Task: estimate the SevenNet-l3i5 (machine-learned potential) result for CuIn5Se8 (No. 216).
Answer: energy of formation -0.47 eV/atom